Calculated properties

crystal & symmetry & lab value & theory & result \\
\hline
Mo$_4$Zr$_4$SiGe$_3$ & Pm, No. 6 & - & r2SCAN & density 7.951 g/cm³; mean distance to the nearest neighbour 2.631 Å; lattice constant a 7.025 Å; lattice constant b 3.557 Å; lattice constant c 8.314 Å; β of the conventional cell 90.26 ° \\
Sn4O3Se3Te2 & Pm & - & r²SCAN+rVV10 & density 5.856 g/cm³; mean distance to the nearest neighbour 2.372 Å; lattice constant a 5.919 Å; lattice constant b 3.625 Å; lattice constant c 13.42 Å; β of the conventional cell 91.99 ° \\
NaPb4B3N6 & Im-3m & - & r2SCAN & density 7.415 g/cm³; mean distance to the nearest neighbour 1.817 Å; lattice constant a 7.569 Å; mean distance from Pb to its 6 nearest neighbours 2.732 Å \\
Y2OIBr & C2/m & - & r²SCAN+D3(BJ) & density 4.851 g/cm³; mean distance to the nearest neighbour 2.531 Å; lattice constant a 20.64 Å; lattice constant b 3.957 Å; lattice constant c 6.732 Å; β of the conventional cell 93.72 ° \\
Sc$_2$Y$_3$SiTe$_5$ & C2/m, No. 12 & - & r2SCAN & density 5.205 g/cm³; mean distance to the nearest neighbour 2.904 Å; lattice constant a 13.54 Å; lattice constant b 5.997 Å; lattice constant c 8.492 Å; β of the conventional cell 108.8 ° \\
yttrium scandium aluminum oxide Y$_3$ScAl$_4$O$_{12}$ & Pm, No. 6 & - & HSE06 & density 5.112 g/cm³; mean distance to the nearest neighbour 1.957 Å; lattice constant a 5.106 Å; lattice constant b 7.327 Å; lattice constant c 5.310 Å; β of the conventional cell 90.30 ° \\
tantalum vanadium silicide TaV$_5$Si$_2$ & P$\bar{4}$m2, No. 115 & - & r2SCAN & density 7.579 g/cm³; mean distance to the nearest neighbour 2.415 Å; lattice constant a 4.762 Å; lattice constant c 4.752 Å; mean distance from V to its 14 nearest neighbours 2.763 Å; mean distance from Ta to its 14 nearest neighbours 2.776 Å \\
Zr-Ti-Co-Ag compound Zr$_3$Ti$_5$Co$_2$Ag$_6$ & I4mm, No. 107 & - & r2SCAN & density 7.638 g/cm³; mean distance to the nearest neighbour 2.803 Å; lattice constant a 4.268 Å; lattice constant c 30.50 Å; mean distance from Ti to its 12 nearest neighbours 2.893 Å; mean distance from Zr to its 12 nearest neighbours 2.957 Å \\
copper mercury cobalt sulfide CuHgCo$_2$S$_4$ & P2/m, No. 10 & - & r2SCAN & density 6.199 g/cm³; mean distance to the nearest neighbour 2.228 Å; mean distance from Hg to its 2 nearest neighbours 2.407 Å; mean distance from Cu to its 2 nearest neighbours 2.202 Å \\
MgScPd5Pt & I212121 & - & r2SCAN & density 10.70 g/cm³; mean distance to the nearest neighbour 2.781 Å; lattice constant a 5.593 Å; lattice constant b 5.593 Å; lattice constant c 15.80 Å; mean distance from Pd to its 12 nearest neighbours 2.796 Å \\
La2Lu2Te2SeS & P2/m & - & r2SCAN & density 7.505 g/cm³; mean distance to the nearest neighbour 2.889 Å; lattice constant a 7.355 Å; lattice constant b 4.193 Å; lattice constant c 7.540 Å; β of the conventional cell 108.9 ° \\
Y2Al3S6 & C2 & - & r2SCAN & density 3.332 g/cm³; mean distance to the nearest neighbour 2.468 Å; lattice constant a 6.484 Å; lattice constant b 10.86 Å; lattice constant c 6.682 Å; β of the conventional cell 107.1 ° \\
CdMg$_3$SeTe$_3$ & Amm2, No. 38 & - & r2SCAN & density 4.168 g/cm³; mean distance to the nearest neighbour 2.696 Å; lattice constant a 4.512 Å; lattice constant b 9.005 Å; lattice constant c 12.69 Å; mean distance from Cd to its 4 nearest neighbours 2.784 Å \\
Sc$_5$P$_4$Se & I4/m, No. 87 & - & r2SCAN & density 3.710 g/cm³; mean distance to the nearest neighbour 2.621 Å; lattice constant a 8.458 Å; lattice constant c 5.352 Å; mean distance from P to its 6 nearest neighbours 2.661 Å \\
silver scandium oxide AgScO$_2$ & C2/m, No. 12 & - & r2SCAN & density 5.532 g/cm³; mean distance to the nearest neighbour 2.086 Å; mean distance from Sc to its 6 nearest neighbours 2.121 Å \\
samarium molybdenum oxide SmMoO$_4$ & I4$_1$/amd, No. 141 & - & PBEsol & density 5.548 g/cm³; mean distance to the nearest neighbour 1.893 Å; lattice constant a 7.490 Å; lattice constant c 6.622 Å; mean distance from Mo to its 4 nearest neighbours 1.789 Å \\
Ag-In-Ga-Sn compound Ag$_2$InGa$_2$Sn$_3$ & C222, No. 21 & - & r2SCAN & density 7.718 g/cm³; mean distance to the nearest neighbour 3.080 Å; mean distance from In to its 12 nearest neighbours 3.153 Å; mean distance from Ga to its 12 nearest neighbours 3.160 Å \\
niobium carbide & Amm2, No. 38 & NbC (face-centred cubic, Fm-3m): density = 7.8 g/cm³ & r2SCAN & density 7.513 g/cm³; mean distance to the nearest neighbour 2.273 Å; mean distance from C to its 6 nearest neighbours 2.273 Å \\
ordered Ba0.5Sr0.5TaNO2 & Cm & - & r2SCAN & density 8.303 g/cm³; mean distance to the nearest neighbour 2.174 Å; lattice constant a 9.929 Å; lattice constant b 5.780 Å; lattice constant c 5.804 Å; β of the conventional cell 125.4 ° \\
cadmium tantalum niobium oxide CdTaNbO$_6$ & Cm, No. 8 & - & r2SCAN & density 6.631 g/cm³; mean distance to the nearest neighbour 1.910 Å; lattice constant a 9.996 Å; lattice constant b 3.795 Å; lattice constant c 7.063 Å; β of the conventional cell 115.6 ° \\
Ru-Ni-Pt compound RuNiPt$_4$ & Amm2, No. 38 & - & r2SCAN & density 17.87 g/cm³; mean distance to the nearest neighbour 2.672 Å; lattice constant a 4.546 Å; lattice constant b 2.725 Å; lattice constant c 14.10 Å; mean distance from Ni to its 12 nearest neighbours 2.720 Å \\
CrMoAs$_3$P & Cm, No. 8 & - & r2SCAN & density 7.257 g/cm³; mean distance to the nearest neighbour 2.444 Å; lattice constant a 8.810 Å; lattice constant b 3.231 Å; lattice constant c 7.506 Å; β of the conventional cell 120.1 ° \\
MgBa$_2$Ge$_2$O$_7$ & P$\bar{4}$2$_1$m, No. 113 & - & r2SCAN & density 4.721 g/cm³; mean distance to the nearest neighbour 1.925 Å; lattice constant a 8.387 Å; lattice constant c 5.563 Å; mean distance from Mg to its 4 nearest neighbours 1.962 Å \\
InAlGa3Sb5 & Cm & - & r2SCAN & density 5.277 g/cm³; mean distance to the nearest neighbour 2.675 Å; lattice constant a 22.88 Å; lattice constant b 4.405 Å; lattice constant c 6.229 Å; β of the conventional cell 105.8 ° \\